compound  space group  theory  remark  result
K3LiPa2S6  C2/m  r2SCAN+rVV10  -  mean atoms-in-molecules (AIM) charge on K 0.80 e; mean atoms-in-molecules (AIM) charge on Li 0.92 e; mean atoms-in-molecules (AIM) charge on Pa 2.24 e; mean atoms-in-molecules (AIM) charge on S -1.30 e
monoclinic Cs2SnS4  C2/m  HSE06  -  calculated direct gap E_g^dir 3.11 eV; calculated E_g^SOC 2.97 eV; calculated SOC-corrected minimum direct gap 3.11 eV
gugiaite (Ca2BeSi2O7)  -  r2SCAN  -  electron effective mass m* 0.53 mₑ
orthorhombic C4H5N3  Cmc21  r2SCAN + SOC  -  magnitude of the valence-band spin splitting 1 meV; conduction band spin-splitting energy 0.00 meV
monoclinic Ac3Mn2PuN6  C2/m  r2SCAN  -  heat of formation -1.08 eV/atom
Rh2GaAl  P4/mmm  r2SCAN  -  Rh 4d partial density of states at the Fermi level per eV per Rh atom 0.35; Ga 4s partial density of states at the Fermi level per eV per Ga atom 0.007; Ga 4p partial density of states at the Fermi level per eV per Ga atom 0.15; Al 3p partial density of states at the Fermi level per eV per Al atom 0.14
perovskite LaLuO3  -  r2SCAN  -  bulk elastic modulus 155 GPa
orthorhombic CsInO2  Pna21  r2SCAN  -  b-axis electron effective mass 0.37 mₑ; effective mass of electrons along the crystallographic c axis 0.38 mₑ; electron effective mass along [100] 0.38 mₑ
YScPd2Al4  Amm2  r2SCAN  metallic, and in good metals electrons carry most of the heat  bulk/shear modulus ratio 1.85; longitudinal wave speed c_L 5.90 km s⁻¹; transverse speed of sound 3.31 km s⁻¹; Debye velocity 3.68 km s⁻¹; θ_D 417 K; glass limit of κ_lat 1.0 W/m·K
monoclinic Ca2YRhO6  P21/c  r2SCAN  -  log-log slope of magnetic moment versus volume 0.07; B 150 GPa
tetragonal Au5ZnSn  P4/mmm  r2SCAN  -  density of states at the Fermi energy including spin-orbit interaction 0.34 per eV per atom
Sr2Ca2Mg3  Cmmm  r2SCAN  -  ρλ along the worst axis 17.5 ×10⁻¹⁶ Ω m²
K3Na2ZnF9  P-3m1  r2SCAN  -  Zn magnetic moment 0.34 μB
In2Ga3Bi2  C2/m  r2SCAN+rVV10  -  bare conduction-electron plasma energy E_p 6.84 eV; minimum unscreened plasma energy over polarizations 5.72 eV; lowest bulk plasmon energy 13.01 eV; −Re(ε)/Im(ε) at a wavelength of 633 nm 1.1; solar absorptivity of the opaque material 19 %; T_lum (film thickness 10 nm) 14 %
rhombohedral Ca2RhZn3  R-3m  r2SCAN  -  bulk elastic modulus 74 GPa
tetragonal CsCuC2  P42/mmc  r2SCAN  -  elastic stiffness constant C11 149 GPa; elastic stiffness constant C12 4.1 GPa; elastic stiffness constant C13 8.6 GPa; elastic stiffness constant C33 21.1 GPa; elastic stiffness constant C44 2.3 GPa; elastic stiffness constant C66 1.2 GPa
tetragonal CrRh6Ir  P4/mmm  r2SCAN  -  density of states at the Fermi energy including spin-orbit interaction 0.97 per eV per atom; cohesive energy with SOC 5.25 eV/atom
hexagonal TaNbCAs  P63mc  r2SCAN  -  minimum tantalum–carbon bond distance d_min 2.21 Å; minimum niobium–carbon bond distance d_min 2.24 Å; minimum tantalum–arsenic bond distance d_min 2.66 Å
NiPtF6  R-3  r2SCAN+U  -  bulk elastic modulus 49 GPa
Ra2YRuO6  Fm-3m  r2SCAN  -  magnetization M 0.00 μ_B/atom
monoclinic C14H12N2O6Zn  C2/c  r2SCAN+rVV10 shifted to the HSE06 gap  -  energy at which direct absorption first reaches 1 per micrometre 3.56 eV; calculated offset of the absorption onset above the band gap 0.43 eV; energy at which direct absorption first reaches 10 per micrometre 3.58 eV; 589 nm absorption coefficient due to k-conserving transitions 0.00 per μm; theoretical maximum power conversion efficiency of a 0.5 μm thick solar cell from direct absorption 1.5 %
K2InCrBr6  P21/c  r2SCAN+U+rVV10  -  n(K 3p) per atom summed over filled states 6.0; occupied K 3p band centre relative to the VBM -13.46 eV; n(In 5s) per atom summed over filled states 1.8; occupied In 5s band centre relative to the VBM -2.87 eV; n(In 5p) per atom summed over filled states 1.0; n(Cr 3d) per atom summed over filled states 4.6
tetragonal CoRhPt6  P4/mmm  r2SCAN  -  volume-normalised absorption cross-section of a small spherical particle in water over 400–700 nm 11 μm²/μm³; volume-normalised absorption cross-section of a small spherical particle in water over 700–1350 nm 2.7 μm²/μm³
orthorhombic NbWPd6  Pmm2  r2SCAN  -  ε_2 at 0.5 eV excluding the intraband (Drude) term 42; ε_2 at 0.75 eV excluding the intraband (Drude) term 30; ε_2 at 1 eV excluding the intraband (Drude) term 25; ε_2 at 1.25 eV excluding the intraband (Drude) term 31; ε_2 at 1.5 eV excluding the intraband (Drude) term 38; ε_2 at 2 eV excluding the intraband (Drude) term 31